{"compound": "interstitial hydrogen in amorphous indium titanium oxide (In:Ti = 5:1)", "system": "O-In2Ti2 sites, averaged", "method": "r²SCAN", "remark": "a learned potential made the glass; not checked against measurements", "energy relative to the average O site, charge +1 [eV]": 0.11}